Computed values

When O diffusion along the coincident-site Ru(0001)/TiN(111) heterointerface (N-terminated TiN) (16:13 coincidence cell, rotation angle 13.9°, TiN strained by 0.3% and 0.3%) is calculated with PBEsol (remark: the same calculation in r2SCAN missed its lab check; an idealized interface; some host atoms leave their sites in the lowest form), the E(O_i) − E(most stable O state there) is 0.60 eV.